First-principles data

corundum (Al2O3), Ca on the Al site, charge +1, spin 1, about C1 symmetry, nucleus: Al with 6 O at 1.80 to 2.05 Å, 2.0 Å from the atom with the most spin, mean of 2 alike by r²SCAN on HSE06 geometries => ²⁷Al quadrupolar coupling constant 4.99 MHz, atomic spin population (Voronoi partitioning) -0.006 electrons
2H-AlN, defect pair of S on the N site and Ge on the Al site, charge +1, spin 1/2, about Cs symmetry, nucleus: Al with 4 N at 1.89 to 1.90 Å, 3.33 Å from the atom with the most spin by PBEsol on HSE06 geometries (remark: this charge is never the stable one) => ²⁷Al quadrupolar coupling constant 1.31 MHz, atomic spin population (Voronoi partitioning) 0.015 electrons